Formula & Space group & System & Method & Remark & Result \\
\hline
one W adatom on free-standing graphene containing a V3 triple vacancy & - & - & r2SCAN+rVV10 & this method missed its lab check; may not be converged & saddle-point energy for permeation relative to the free atom -9.57 eV; saddle-point energy for W permeation through the sheet, relative to bulk W -1.21 eV; relative energy of the pass-through transition state (zero: adatom on pristine sheet) -8.97 eV \\
molybdenum monocarbide & P-6m2 & Co substitutional on Mo (CoMo), chemical-potential range limited by precipitation of the pure elements or by vacancies forming spontaneously, without other compounds as competing phases & r²SCAN & not checked against measurements & dissolution energy of Co from bulk Co (Mo-rich) 2.75 eV; dissolution energy of Co from bulk Co (C-rich) 2.32 eV \\
the gas-phase dissociation Ti(SiH3)Cl3 → TiCl3 + SiH3 & - & - & B2GP-PLYP-D3(BJ)//ωB97X-D3(BJ) & not checked against measurements & bond strength (BDE, 0 K) 1.85 eV \\
Mo(110), with half a layer of O in threefold hollows (2×1) & - & O atom (in O4Ru; bonded to Ru, and to 3 Mo of the surface; one of 2 alike) of reacted RuO4 (split into O3Ru (on Mo) and O (on Mo)), coverage 0.89 per nm² & r2SCAN ΔSCF on r2SCAN+rVV10 geometries & its lab check passed, but had no case like this; other products may be lower & E$_B$(O 1s) (E$_F$ = 0, calibrated to one experimental line) 530.12 eV \\
amorphous HfO2 with 6.7 OH per nm² & - & reaction HfCl4 → HfCl3* + Cl* at a full inhibitor layer of butylphosphonic acid (bound by BuPO3H2 + OH* → PC4H10O3* + H2O; 3.3 per nm²), less one molecule per cell,, 1.19 nm² cell, gas at 10 Pa & transition-state theory on ωB97M-V//r2SCAN+rVV10 & not checked against measurements; an unconfirmed saddle; one patch of a glass that a learned potential made; with estimated vibrations & log k (base 10, k in s⁻¹) for the surface reaction from the adsorbed state at 250 °C 9.4 \\
O-site N dopant in amorphous InGaZnO (In/Ga/Zn = 2/2/1) & - & average over sites & HSE & a learned potential made the glass; not checked against measurements, and a related check on crystals missed; a single hole may be bound too weakly & effective electron–electron correlation energy U 0.18 eV \\
oxygen vacancy (V_O) in amorphous gallium zinc oxide with Ga:Zn = 1:5 & - & N = 150 atoms, sample 7 & HSE & a learned potential made the glass; not checked against measurements; corrected for the glass's own relaxation & long-range migration enthalpy E$_m$ from the ground-state site, q = +2 1.42 eV \\
InGaZnO$_4$ quenched into the amorphous state at 3 K ps⁻¹ & - & Ga atom (neighbours O at 1.79, 1.84, 1.89 and 1.95 Å; H at 2.09 Å; nearest metal Ga at 2.90 Å; 2.09 Å from the defect) at interstitial H (charge 0; as H on metal; nearest metals Zn at 1.8 Å, Ga at 2.1 Å, Ga at 2.4 Å, Ga at 2.6 Å and Ga at 3.3 Å) & LAK on r2SCAN geometries & a learned potential made the glass; the structure isn't a minimum in HSE06; this form is never the stable one in HSE06 & atomic s spin population ρ$_s$ in the PAW sphere -0.006 electrons; α minus β p-electron population in the atom's PAW sphere -0.007 electrons; d-orbital spin population in the atom's PAW sphere 0.005 electrons \\
amorphous SiO2 with 4.1 OH per nm² & - & reaction O-Si(nPr)Cl2* + H2O → O-Si(nPr)Cl(OH)* + HCl (co-reactant's ligand exchange; following O-H* + Si(nPr)Cl3 → O-Si(nPr)Cl2* + HCl; the grafted Si is bonded to one O of the surface), 1.45 nm² cell & transition-state theory on r2SCAN+rVV10 & this method missed its lab check on barriers; a lower path may exist; one patch of a glass that a learned potential made & lg(r/s⁻¹) per free surface site, gas → TS, 1 Torr, 100 °C -3.0; lg(r/s⁻¹) per free surface site, gas → TS, 1 Torr, 200 °C -2.1; lg(r/s⁻¹) per free surface site, gas → TS, 1 Torr, 300 °C -1.5; lg(r/s⁻¹) per free surface site, gas → TS, 1 Torr, 400 °C -1.1; lg(k/s⁻¹), adsorbed state → TS, at 100 °C 0.8; lg(k/s⁻¹), adsorbed state → TS, at 200 °C 3.1 \\
amorphous In-Zn mixed oxide with a molar In-to-Zn ratio of 1:3 & - & O atom (bonded to 4 Zn; 3.07 Å from the defect) at an O vacancy (charge 0; the missing O was bonded to 2 In and 1 Zn; nearest metals Zn at 1.6 Å, In at 1.9 Å, In at 2.3 Å, Zn at 2.7 Å and Zn at 3.1 Å) & r²SCAN & such values missed their lab check; a learned potential made the glass; it may ionize in a larger cell & C_Q (e²qQ/h) of ¹⁷O 2.72 MHz; quadrupole asymmetry parameter η 0.39 \\
Ru(0001), with a quarter layer of O in hcp hollows (2×2) & - & C atom (bonded to 3 H and C; one of 3 alike) of intact adsorbed tBuOH, coverage 0.99 per nm² & r2SCAN+rVV10 & - & C-H bond distance 1.09 Å; r(C-C) 1.52 Å; height h above the top non-H atom of the adsorbate-free slab 2.7 Å \\
gaseous TiC6Cl2H14O2 in the saturated vapor over solid Ti2(OiPr)4Cl4 & - & molecular crystal, SG P21/c, 2 f.u./primitive cell & PBE0-D4//rev-vdW-DF2 & the same calculation in rev-vdW-DF2 missed its lab check on differences between like compounds; melting and decomposition are ignored; this method overstates metal-organics' vapor pressures, on average over tenfold; a very soft mode may overstate the entropy and pressure & gas-phase mole fraction at the 1 Torr saturation temperature 1 \\
surface-bound Al(CH$_3$)ClF on aluminum-terminated RuAl(100) & - & - & rev-vdW-DF2 & - & zero-point energy change on adsorption (ΔZPE) 0.02 eV; q$_{ads}$ (Bader) -0.43 e; adsorption-induced work function change at a coverage of one adsorbate per 1.07 nm² 0.50 eV; highest adsorbate normal-mode frequency (harmonic approximation) 2995 cm⁻¹ \\
layer-ordered Sc-substituted AlN (layered hexagonal, no buckling allowed, 50 cation% Sc in total, all in alternate basal planes) & - & Al$_{24}$Sc$_{24}$N$_{48}$ cell at its equilibrium lattice parameters & LDA & the same calculation in HSE06 missed its lab check & calculated E$_{gap}$ (counting any defect levels) 1.6 eV \\
Bi_i in amorphous Al$_2$O$_3$ & - & midgap Fermi level & DD-PBE0 on r2SCAN geometries & not checked against measurements; a learned potential made the glass & equilibrium charge state 3 e \\
OH-terminated disordered RuO$_2$ layer on Ru(0001) at 3.8 OH/nm², modelling native ruthenium oxide & - & HfCl4 adsorbed on a full inhibitor layer of bis(dimethylamino)dimethylsilane (bound by SiMe2(NMe2)2 + H* → SiC4H12N* + C2H7N; 1.9 per nm²), 1.57 nm² supercell, gas pressure 10 Pa & transition-state theory on rev-vdW-DF2//r2SCAN+rVV10 & not checked against measurements; its electronic state is in doubt; one patch of a glass that a learned potential made; with estimated vibrations & log10(equilibrium coverage) of the molecularly adsorbed species at 250 °C, as a fraction of sites and with reactions neglected -10.7 \\